Computed values

| Formula | Symmetry | Case | Functional | Result |
|---|---|---|---|---|
| 4H-silicon carbide | P63mc | substitutional B on the Si site (BSi), site 2b, first coordination shell 4 × C, average site–C distance 1.89 Å | HSE06 | distance from the B atom to its nearest neighbour, C (charge 0) 1.74 Å; displacement of the B atom from the lattice site (charge 0) 0.03 Å |
| Si2CN4 | Aea2 | B on N's site, on the 8b site with 1 C neighbours at a mean 1.21 Å | HSE06 | distance from the B atom to its nearest neighbour, C (charge +2) 1.58 Å; displacement of the B atom from the lattice site (charge +2) 1.26 Å; distance from the B atom to its nearest neighbour, C (charge +1) 1.47 Å; displacement of the B atom from the lattice site (charge +1) 0.99 Å; distance from the B atom to its nearest neighbour, C (charge 0) 1.39 Å; displacement of the B atom from the lattice site (charge 0) 0.09 Å |